Computed values

DD-PBE0 on HSE06 geometries predicts that the (Mg<sub>Al</sub> + Zn<sub>Al</sub>) complex in alpha-alumina (No. 167) (charge +1, spin 3/2, about C1 symmetry, nucleus: Mg with 6 O at 1.93 to 2.33 Å, part of the defect, 2.33 Å from the atom with the most spin) (remark: the isotropic part lacks core polarization) has a ²⁵Mg Fermi contact term a<sub>iso</sub> of 1.09 MHz and an axial component b of the ²⁵Mg hyperfine tensor (A<sub>∥</sub> = A<sub>iso</sub> + 2b) of -0.26 MHz.
DD-PBE0 on HSE06 geometries gives the (Mg<sub>Si</sub> + O<sub>i</sub>) complex in β-silicon nitride (charge -1, spin 1/2, about Cs symmetry, nucleus: Mg with 4 N at 1.91 to 2.22 Å and 1 O at 2.25 Å, part of the defect, 2.25 Å from the atom with the most spin) (remark: the isotropic part lacks core polarization) a ²⁵Mg Fermi contact term a<sub>iso</sub> of 2.31 MHz and an axial component b of the ²⁵Mg hyperfine tensor (A<sub>∥</sub> = A<sub>iso</sub> + 2b) of -0.17 MHz.
PBEsol on HSE06 geometries predicts that Ga<sub>Mg</sub> in magnesium oxide (No. 225) (charge 0, spin 1/2, about Oh symmetry, nucleus: Mg with 6 O at 2.06 to 2.11 Å, 4.24 Å from the atom with the most spin, mean of 6 alike) (remark: this charge is never the stable one; the isotropic part lacks core polarization) has a ²⁵Mg Fermi contact term a<sub>iso</sub> of -8.70 MHz and an axial component b of the ²⁵Mg hyperfine tensor (A<sub>∥</sub> = A<sub>iso</sub> + 2b) of -0.27 MHz.
PBEsol on HSE06 geometries predicts that Mg on Ti's site next to a vacancy of O in rutile TiO2 (P42/mnm) (charge +1, spin 1/2, about C1 symmetry, nucleus: Mg with 5 O at 1.95 to 2.02 Å, part of the defect, 2.0 Å from the atom with the most spin) (remark: this charge is never the stable one; the isotropic part lacks core polarization) has a ²⁵Mg Fermi contact term a<sub>iso</sub> of 2.73 MHz and an axial component b of the ²⁵Mg hyperfine tensor (A<sub>∥</sub> = A<sub>iso</sub> + 2b) of -0.20 MHz.
DFT-HSE06 predicts that Mg on Ga's site next to interstitial H in zinc-blende GaAs (F-43m) (charge -1, spin 1/2, about Cs symmetry, nucleus: Mg with 1 H at 2.08 Å and 4 As at 2.53 to 2.58 Å, part of the defect, 2.08 Å from the atom with the most spin) (remark: this charge is never the stable one; not fully relaxed; the isotropic part lacks core polarization) has a ²⁵Mg Fermi contact term a<sub>iso</sub> of -3.14 MHz and an axial component b of the ²⁵Mg hyperfine tensor (A<sub>∥</sub> = A<sub>iso</sub> + 2b) of -0.32 MHz.
r2SCAN on HSE06 geometries predicts that the (C<sub>N</sub> + Mg<sub>B</sub>) complex in h-boron nitride (at the measured lattice, charge +1, spin 1/2, about Cs symmetry, nucleus: Mg with 3 N at 2.01 to 2.10 Å and 1 C at 2.10 Å, part of the defect, 2.01 Å from the atom with the most spin) (remark: the isotropic part lacks core polarization) has a ²⁵Mg Fermi contact term a<sub>iso</sub> of 3.87 MHz and an axial component b of the ²⁵Mg hyperfine tensor (A<sub>∥</sub> = A<sub>iso</sub> + 2b) of -0.92 MHz.
PBEsol on HSE06 geometries predicts that the (Mg<sub>Zr</sub> + Ta<sub>Zr</sub>) complex in monoclinic zirconia (No. 14) (charge -2, spin 1/2, about C1 symmetry, nucleus: Mg with 6 O at 2.04 to 2.28 Å, part of the defect, 3.17 Å from the atom with the most spin) (remark: the isotropic part lacks core polarization) has a ²⁵Mg Fermi contact term a<sub>iso</sub> of -0.62 MHz and an axial component b of the ²⁵Mg hyperfine tensor (A<sub>∥</sub> = A<sub>iso</sub> + 2b) of -0.10 MHz.
PBEsol on HSE06 geometries predicts that Mg on Hf's site next to Si on Hf's site in HfO2 (Pca21) (charge -3, spin 1/2, about C1 symmetry, nucleus: Mg with 6 O at 2.11 to 2.27 Å, part of the defect, 3.19 Å from the atom with the most spin) (remark: the electron may be partly the host's own; the isotropic part lacks core polarization) has a ²⁵Mg Fermi contact term a<sub>iso</sub> of -1.82 MHz and an axial component b of the ²⁵Mg hyperfine tensor (A<sub>∥</sub> = A<sub>iso</sub> + 2b) of -0.16 MHz.
DD-PBE0 on HSE06 geometries gives the (Mg<sub>Si</sub> + Ti<sub>Si</sub>) complex in 4H-silicon carbide (4H polytype, charge 0, spin 1, on the quasi-cubic site of Si and the quasi-cubic site of Si, about C1 symmetry, nucleus: Mg with 4 C at 2.04 to 2.14 Å, part of the defect, 2.14 Å from the atom with the most spin) (remark: the ground state is unsure; the isotropic part lacks core polarization) a ²⁵Mg Fermi contact term a<sub>iso</sub> of 6.92 MHz and an axial component b of the ²⁵Mg hyperfine tensor (A<sub>∥</sub> = A<sub>iso</sub> + 2b) of 1.68 MHz.
DD-PBE0 on HSE06 geometries predicts that the (Mg<sub>Al</sub> + V<sub>N</sub>) complex in wurtzite aluminum nitride (charge +1, spin 1/2, about Cs symmetry, nucleus: Mg with 3 N at 1.99 to 2.01 Å, part of the defect, 3.33 Å from the atom with the most spin) (remark: the isotropic part lacks core polarization) has a ²⁵Mg Fermi contact term a<sub>iso</sub> of -7.56 MHz and an axial component b of the ²⁵Mg hyperfine tensor (A<sub>∥</sub> = A<sub>iso</sub> + 2b) of -1.87 MHz.
PBEsol on HSE06 geometries predicts that the (Ca<sub>Ga</sub> + Mg<sub>Ga</sub>) complex in wurtzite gallium nitride (No. 186) (charge 0, spin 1, about C1 symmetry, nucleus: Mg with 4 N at 2.00 to 2.09 Å, part of the defect, 2.09 Å from the atom with the most spin) (remark: the isotropic part lacks core polarization) has a ²⁵Mg Fermi contact term a<sub>iso</sub> of 1.67 MHz and an axial component b of the ²⁵Mg hyperfine tensor (A<sub>∥</sub> = A<sub>iso</sub> + 2b) of -0.13 MHz.